First-principles data

crystal; system; method; remark; result
SiOCH, modeled as methylated amorphous SiO2 with 2.8 Si-CH3 and 1.4 OH per nm²; "reaction O-H* + Ru(acac)3 → O-Ru(acac)2* + Hacac (Ru(acac)3 = tris(acetylacetonato)ruthenium) at a full inhibitor layer of (dimethylamino)trimethylsilane (bound by SiMe3(NMe2) + H* → SiC3H9* + C2H7N; 0.7 per nm²), 1.45 nm² cell"; r2SCAN+rVV10; "an unconfirmed saddle; one patch of a glass that a learned potential made; the slab may have a lower form"; "q_B(reacting H, TS) from Bader charge analysis 0.66 e; q_B(reacting Ru, TS) from Bader charge analysis 1.70 e"
amorphous HfO2 with 6.7 OH per nm²; reaction O-H* + HfCp(NMe2)3 → O-Hf(C5H5)(NMe2)2* + HNMe2 (HfCp(NMe2)3 = (cyclopentadienyl)tris(dimethylamido)hafnium), 1.19 nm² cell; r2SCAN+rVV10; one patch of a glass that a learned potential made; "q_B(reacting H, TS) from Bader charge analysis 0.58 e; q_B(reacting Hf, TS) from Bader charge analysis 2.45 e; q_B(reacting N, TS) from Bader charge analysis -1.22 e"
amorphous Si3N4 with 4.3 NH2 and 4.3 NH per nm²; reaction N-H* + SiMe2(nOct)(NMe2) → N-SiMe2(nOct)* + HNMe2 (SiMe2(nOct)(NMe2) = (dimethylamino)dimethyl(octyl)silane), 2.33 nm² cell; r2SCAN+rVV10; "one patch of a glass that a learned potential made; the slab has a lower form"; "q_B(reacting H, TS) from Bader charge analysis 0.48 e; q_B(reacting Si, TS) from Bader charge analysis 2.94 e"